Simulation summary

polar orthorhombic (Pca21) HfO2, (011) film at +3% biaxial strain, uniform polarization reversal with oxygen crossing the cation planes, through Pbcm by r2SCAN (remark: not checked against measurements) → switching barrier 178.8 meV per formula unit, spontaneous polarization (half the charge switched along c) 77.3 μC/cm²
polar orthorhombic (Pca21) Hf0.5Zr0.5O2 with Gd on 6.25% of the cation sites and compensating vacancies on 1.56% of the O sites, (001) film at -3% biaxial strain, one quasi-random Hf15Zr15Gd2O63 cell, uniform polarization reversal with the polar and spacer layers swapping roles by LDA (remark: not checked against measurements) → switching barrier 44.2 meV per formula unit, energy of the reversed state relative to the start, with the dopants left in place 28.9 meV per formula unit, spontaneous polarization (half the charge switched along c) 58.1 μC/cm²
Ti-doped polar orthorhombic HfO2 (Pca2₁) with Ti on 6.25% of cation sites, (001) film at -2% biaxial strain, one quasi-random Hf30Ti2O64 cell, uniform polarization reversal with the polar and spacer layers swapping roles by r2SCAN+rVV10 (remark: not checked against measurements) → switching barrier 91.0 meV per formula unit, energy of the reversed state relative to the start, with the dopants left in place 0.0 meV per formula unit, spontaneous polarization (half the charge switched along c) 61.5 μC/cm²
polar orthorhombic Hf0.5Zr0.5O2 (space group 29) with cation-site Al at 6.25% and compensating O vacancies on 1.56% of the O sublattice, (001) film at 0% biaxial strain, one quasi-random Hf15Zr15Al2O63 cell, lowest unconstrained path found for polarization reversal in 32 formula units by r2SCAN (remark: not checked against measurements; the saddle is unconfirmed) → switching barrier 20.7 meV per formula unit
wurtzite AlN with Mg on 12.5% of the cation sites and Sn on 12.5% of the cation sites, stress-free, one quasi-random Al36Mg6Sn6N48 cell, lowest unconstrained path found for polarization reversal in 48 formula units by HSE06 on r2SCAN+rVV10 geometries (remark: not checked against measurements) → switching barrier 71.6 meV per formula unit
polar orthorhombic (Pca21) Hf0.5Zr0.5O2 with La on 6.25% of the cation sites and compensating vacancies on 1.56% of the O sites, (001) film at +2% biaxial strain, one quasi-random Hf15Zr15La2O63 cell, uniform polarization reversal with oxygen crossing the cation planes, through Pbcm by r2SCAN+rVV10 (remark: not checked against measurements) → switching barrier 145.7 meV per formula unit, energy of the reversed state relative to the start, with the dopants left in place 7.4 meV per formula unit, spontaneous polarization (half the charge switched along c) 68.7 μC/cm²
Al–Ce co-doped polar o-phase Hf0.5Zr0.5O2 (Pca2_1) with Al on 6.25% and Ce on 3.12% of cation sites, compensated by vacancies on 1.56% of O sites, stress-free, one quasi-random Zr15Hf14Al2CeO63 cell, lowest unconstrained path found for polarization reversal in 32 formula units by HSE06 on r2SCAN+rVV10 geometries (remark: not checked against measurements) → switching barrier 19.3 meV per formula unit
polar orthorhombic (Pca21) ZrO2 with Ta on 12.5% of the cation sites and compensating vacancies on 3.12% of the cation sites, stress-free, one quasi-random Zr27Ta4O64 cell, uniform polarization reversal with oxygen crossing the cation planes, through Pbcm by PBEsol (remark: not checked against measurements) → switching barrier 128.1 meV per formula unit, energy of the reversed state relative to the start, with the dopants left in place 2.7 meV per formula unit, spontaneous polarization (half the charge switched along c) 66.2 μC/cm²
magnesium- and titanium-codoped wurtzite GaN, with 12.5% and 12.5% of cation sites occupied, respectively, stress-free, one quasi-random Ga36Mg6Ti6N48 cell, uniform polarization reversal through the layered hexagonal structure by HSE06 on r2SCAN+rVV10 geometries (remark: not checked against measurements) → switching barrier 300.7 meV per formula unit
zinc- and zirconium-codoped wurtzite GaN, with 16.7% and 16.7% of cation sites occupied, respectively, stress-free, one quasi-random Ga32Zn8Zr8N48 cell, uniform polarization reversal through the layered hexagonal structure by HSE06 on r2SCAN+rVV10 geometries (remark: not checked against measurements) → switching barrier 279.1 meV per formula unit
polar orthorhombic (Pca21) Hf0.5Zr0.5O2 with Ga on 6.25% of the cation sites and Ta on 6.25% of the cation sites, stress-free, one quasi-random Hf14Zr14Ga2Ta2O64 cell, uniform polarization reversal through the tetragonal structure by HSE06 on r2SCAN+rVV10 geometries (remark: not checked against measurements) → switching barrier 31.4 meV per formula unit
polar orthorhombic (Pca21) Hf0.5Zr0.5O2 with Y on 6.25% of the cation sites and F on 3.12% of the anion sites, stress-free, one quasi-random Hf15Zr15Y2O62F2 cell, uniform polarization reversal with the polar and spacer layers swapping roles by HSE06 on r2SCAN+rVV10 geometries (remark: not checked against measurements) → switching barrier 69.6 meV per formula unit
polar Pca2₁ phase of HfO2 doped with N on 3.12% of anion sites and compensated by vacancies on 1.56% of O sites, stress-free, Hf32O61N2 cell, lowest unconstrained path found for polarization reversal in 32 formula units by PBEsol (remark: not checked against measurements) → switching barrier 51.7 meV per formula unit
wurtzite GaN with Y on 33.3% of the cation sites, (0001) film at -2% biaxial strain, one quasi-random Ga32Y16N48 cell, lowest unconstrained path found for polarization reversal in 48 formula units by r2SCAN+rVV10 (remark: not checked against measurements) → switching barrier 54.0 meV per formula unit
polar orthorhombic (Pca21) HfO2 with B on 12.5% of the cation sites and compensating vacancies on 3.12% of the O sites, stress-free, one quasi-random Hf28B4O62 cell, lowest unconstrained path found for polarization reversal in 32 formula units by HSE06 on r2SCAN+rVV10 geometries (remark: not checked against measurements; the saddle is unconfirmed) → switching barrier 49.6 meV per formula unit
zinc- and titanium-codoped wurtzite GaN, with 4.17% and 4.17% of cation sites occupied, respectively, stress-free, one quasi-random Ga44Zn2Ti2N48 cell, lowest unconstrained path found for polarization reversal in 48 formula units by HSE06 on r2SCAN+rVV10 geometries (remark: not checked against measurements) → switching barrier 108.6 meV per formula unit
polar orthorhombic (Pca21) Hf0.5Zr0.5O2 with In on 3.12% of the cation sites and Ta on 3.12% of the cation sites, stress-free, one quasi-random Hf15Zr15InTaO64 cell, lowest unconstrained path found for polarization reversal in 32 formula units by r2SCAN (remark: not checked against measurements) → switching barrier 56.2 meV per formula unit
wurtzite AlN alloyed with Gd at 33.3% of the cation sites, (0001) film at -3% biaxial strain, one quasi-random Al32Gd16N48 cell, lowest unconstrained path found for polarization reversal in 48 formula units by r2SCAN (remark: not checked against measurements; the path passes a structure below both polar states) → switching barrier 12.6 meV per formula unit
calcium- and silicon-codoped wurtzite AlN, with 4.17% and 4.17% of cation sites occupied, respectively, stress-free, one quasi-random Al44Ca2Si2N48 cell, uniform polarization reversal through the layered hexagonal structure by LDA (remark: not checked against measurements) → switching barrier 208.9 meV per formula unit, energy of the reversed state relative to the start, with the dopants left in place 2.6 meV per formula unit, spontaneous polarization (half the charge switched along c) 134.6 μC/cm²
wurtzite Al0.75Sc0.25N alloyed with La at 16.7% of the cation sites, (0001) film at 0% biaxial strain, one quasi-random Al28Sc12La8N48 cell, lowest unconstrained path found for polarization reversal in 48 formula units by HSE06 on r2SCAN+rVV10 geometries (remark: not checked against measurements) → switching barrier 22.7 meV per formula unit
polar orthorhombic (Pca21) ZrO2 with Sr on 3.12% of the cation sites and compensating vacancies on 1.56% of the O sites, (111) film at +1% biaxial strain, one quasi-random Zr31SrO63 cell, uniform polarization reversal through the tetragonal structure by r2SCAN+rVV10 (remark: not checked against measurements) → switching barrier 30.3 meV per formula unit, energy of the reversed state relative to the start, with the dopants left in place 20.9 meV per formula unit, spontaneous polarization (half the charge switched along c) 45.6 μC/cm², spontaneous polarization (normal to the film) 26.2 μC/cm²
polar orthorhombic ZrO2 (space group 29) with cation-site Be at 6.25% and compensating O vacancies on 3.12% of the O sublattice, stress-free, one quasi-random Zr30Be2O62 cell, uniform polarization reversal with oxygen crossing the cation planes, through Pbcm by r2SCAN+rVV10 (remark: not checked against measurements) → switching barrier 135.2 meV per formula unit, energy of the reversed state relative to the start, with the dopants left in place 15.2 meV per formula unit, spontaneous polarization (half the charge switched along c) 68.2 μC/cm²
Ce-doped polar orthorhombic HfO2 (Pca2₁) with Ce on 12.5% of cation sites, stress-free, one quasi-random Hf28Ce4O64 cell, uniform polarization reversal through the tetragonal structure by LDA (remark: not checked against measurements) → switching barrier 49.0 meV per formula unit, energy of the reversed state relative to the start, with the dopants left in place 3.6 meV per formula unit, spontaneous polarization (half the charge switched along c) 50.7 μC/cm²
Pca2₁ ZrO2 with Ce on 12.5% of cation sites, the dopants filling neighbouring cation planes one after another along a, stress-free, Zr28Ce4O64 cell, uniform polarization reversal through the tetragonal structure by LDA (remark: not checked against measurements) → switching barrier 17.8 meV per formula unit, energy of the reversed state relative to the start, with the dopants left in place -0.1 meV per formula unit, spontaneous polarization (half the charge switched along c) 51.7 μC/cm²